## hexagonal gadolinium oxide (space group P-3m1), -4.5% strain along the [1-100] axis, no transverse cell relaxation
optB86b-vdW+U results
net magnetization: 2.80 μB per atom